Computed values

Compound	Space group	Case	Functional	Remark	EA [eV]
(010) Ag2Zn2TeO6 surface	C2/m, no. 12	4.6 Å thick film	HSE06	-	3.5
(110) Ga2PBi surface	I-42d, no. 122	10.4 Å thick film	HSE06	-	3.8
(110) Na4InBr5 surface	I4/m, no. 87	13.5 Å thick film	HSE06	-	1.5
YTaN2O	Pmc21	(110) surface, 12.5 Å film	optB86b-vdW	-	3.6
Pb3SnS4	P21/m	(010) surface, 6.2 Å film	r2SCAN+rVV10	-	3.8
CdHgAsBr	Pmma, no. 51	two-dimensional crystal, 2L	HISS+SOC	-	4.0
(110) Zn2OS surface	I-42d, no. 122	5.2 Å thick film	WC	-	3.8
Y2Sc3GaN6	C2/m	(100) surface, 13.7 Å film	HSE06	-	2.0
Ga2Te5	-	two-dimensional crystal	HSE06	-	3.9
(110) ThIrBi surface	F-43m, no. 216	4.8 Å thick film	r2SCAN+SOC	-	3.1
(010) Mg2BN2Br surface	C2/c, no. 15	9.9 Å thick film	r²SCAN	-	2.5
(11-20) CsBiSTe surface	R3m, no. 160	8.7 Å thick film	r²SCAN	-	2.3
(010) Sc2BiSbO8 surface	Cmmm, no. 65	10.4 Å thick film	HISS	-	6.3
PtSiS	-	(100)-oriented film, ~9 Å thick	PBEsol	-	4.8
(100) CsRbH2Cl4 surface	I422, no. 97	3.6 Å thick film	PBEsol	-	1.6
(001) Al2GeO5 surface	Cmcm, no. 63	9.4 Å thick film	PBEsol	-	4.3
ZnAs2	P43212	(001) surface, 9.7 Å film	PBEsol+U	-	3.6
SnGe2Se2Te	Cmc21	(110) surface, 17.1 Å film	PBEsol	-	3.8
(001) Bi3GaO6 surface	P21/c, no. 14	16.2 Å thick film	LDA	doubtful: the cells may differ in a second way, such as a distortion that only some of them made, so their differences needn't come from the stated change	3.1
Ti2GeO6	P42/mnm	(001) surface, 17.6 Å film	LDA+U	-	4.3
Cs2Sb2Al2O7	P-3m1	(10-11) surface, 8.7 Å film	LDA	-	3.1
(100) FrAuI2Cl surface	I4/mmm, no. 139	16.2 Å thick film	PBEsol	-	4.9
(010) CuNbO3 surface	P-1, no. 2	4.5 Å thick film	HISS	-	4.0
(110) SrAsH surface	P21/m, no. 11	9.5 Å thick film	BEEF-vdW	-	2.8
Ga2S3	-	substitutional cobalt on the gallium site (Co_Ga) (6-fold site) in a sheet, 1 of 16 replaced	r²SCAN	doubtful	5.0
InGaS2	P21/m	(010) surface, 9.2 Å film	r²SCAN	-	3.5
(001) ScNb2O6 surface	P21/c, no. 14	11.3 Å thick film	MS-B86bl	-	3.9
(100) Ga2Al5N7 surface	C2/m, no. 12	9.1 Å thick film	PBEsol	doubtful: the cells may differ in a second way, such as a distortion that only some of them made, so their differences needn't come from the stated change	3.0
(010) ZrTi2SiO8 surface	Cmmm, no. 65	9.7 Å thick film	HSE06	-	5.0
(110) Sr2CaBN3 surface	P4/mmm, no. 123	13.0 Å thick film	PBEsol	-	1.7
SiTe	Cmc21, no. 36	two-dimensional crystal, 3L	rVV10	-	4.4
BaSn2O3	Imma	(001) surface, 10.3 Å film	LAK	-	3.0